Compound  Symmetry  System  Method  Largest atomic shift in the host crystal [angstrom]
Mg2SSe  R-3m  neutral Mg interstitial, 28-atom cell  PBE  0.801